Simulation summary

PET-OMat-S (machine-learned potential) run on CoPdNi5(11-20) (R3m, #160), 5.0 Å thick finished: surface energy = 2.12 J/m²
PBEsol+DMFT run on Ru5Co (P-3m1, #164), Ag(Ru) defect (site 5 of 5), dopant: Ag, 10% finished: largest lasting moment of a d shell in the paramagnet = 0.609 μB, largest instantaneous moment of a d shell = 1.614 μB